Simulation summary

Formula & Space group & System & Theory & Density of states within about 0.2 eV of the Fermi level [states/eV per atom] \\
\hline
tetragonal Ru$_2$NiAl$_2$ (110) & I4mm, #107 & t$_{film}$ = 8.3 Å & WC & 0.997 \\